DFT results

| crystal | symmetry | theory | result |
|---|---|---|---|
| Na2H2Se | C2/c | DFT-r2SCAN | calculated direct gap E_g^dir 3.95 eV |
| Rb2PuO2Br4 | C2/m | r2SCAN+U | calculated direct gap E_g^dir 1.52 eV; calculated electronic band gap E_g with SOC included 1.36 eV |
| Na2TlNpBr8 | P2/m | DFT-HSE06 | calculated direct gap E_g^dir 0.68 eV |
| Zn2PCl | I-42d | DFT-HSE06 | calculated direct gap E_g^dir 3.08 eV; calculated electronic band gap E_g with SOC included 2.95 eV |
| ordered GeTe0.8Se0.2 | I4/mmm | GW (G0W0@HSE06) | calculated direct gap E_g^dir 0.38 eV; renormalisation factor Z at the valence-band maximum 0.78; Z(CBM) 0.78 |
| Cs3AgF7 | P4/mbm | DFT-HSE06 | calculated direct gap E_g^dir 1.09 eV |
| PH4At | P4/nmm | r2SCAN+rVV10 | calculated direct gap E_g^dir 3.67 eV; calculated electronic band gap E_g with SOC included 2.83 eV; calculated smallest same-k valence-to-conduction gap with SOC 2.87 eV |
| cesium hexachlorogermanate | Fm-3m | GW (G0W0@r2SCAN) | calculated direct gap E_g^dir 5.02 eV; renormalisation factor Z at the valence-band maximum 0.79; Z(CBM) 0.83; calculated electronic band gap E_g with SOC included 5.00 eV; calculated smallest same-k valence-to-conduction gap with SOC 5.00 eV |
| K2PbSnO4 | Pmn21 | DFT-HSE06 | calculated direct gap E_g^dir 3.73 eV; calculated electronic band gap E_g with SOC included 3.55 eV; calculated smallest same-k valence-to-conduction gap with SOC 3.58 eV |
| K3Sr2RuO6 | C2/m | DFT-r2SCAN | calculated direct gap E_g^dir 1.72 eV |
| MgZnSi2As4 | I-4 | DFT-HSE06 | calculated direct gap E_g^dir 1.81 eV; calculated electronic band gap E_g with SOC included 1.76 eV |
| C10H15NO2 | P-1 | DFT-HSE06 | calculated direct gap E_g^dir 3.57 eV; calculated electronic band gap E_g with SOC included 3.55 eV |
| CeTeCl | Pnma | DFT-HSE06 | calculated direct gap E_g^dir 1.41 eV |
| NaEuPO4 | Cmcm | DFT-HSE06 | calculated direct gap E_g^dir 2.38 eV |
| ZnMoF5 | C2/c | DFT-HSE06 | calculated direct gap E_g^dir 3.92 eV |
| La3ONTe2 | Pnma | DFT-HSE06 | calculated direct gap E_g^dir 2.02 eV; calculated electronic band gap E_g with SOC included 1.84 eV; calculated smallest same-k valence-to-conduction gap with SOC 1.84 eV |
| infinite-layer SrFeO2 | - | DFT-HSE06 | calculated direct gap E_g^dir 2.17 eV |
| CsVIO6 | P312 | DFT-HSE06 | calculated direct gap E_g^dir 3.08 eV; calculated electronic band gap E_g with SOC included 2.95 eV |
| RbCdRuBr6 | C2 | DFT-HSE06 | calculated direct gap E_g^dir 1.97 eV |
| LiIBr5 | P-1 | r2SCAN+rVV10 | calculated direct gap E_g^dir 1.69 eV; calculated electronic band gap E_g with SOC included 1.50 eV |
| C12H4B2Br2Cl4 | C2/c | DFT-HSE06 | calculated direct gap E_g^dir 2.69 eV; calculated electronic band gap E_g with SOC included 2.69 eV |
| Ba2LaInTe4 | P2/m | r2SCAN+rVV10 | calculated direct gap E_g^dir 0.74 eV; calculated electronic band gap E_g with SOC included 0.16 eV |
| RbPb2YCl8 | P2/m | r2SCAN+rVV10 | calculated direct gap E_g^dir 3.78 eV; calculated electronic band gap E_g with SOC included 3.22 eV |
| HfP2Se6 | R3 | DFT-HSE06 | calculated direct gap E_g^dir 2.45 eV; calculated electronic band gap E_g with SOC included 2.35 eV; calculated smallest same-k valence-to-conduction gap with SOC 2.39 eV |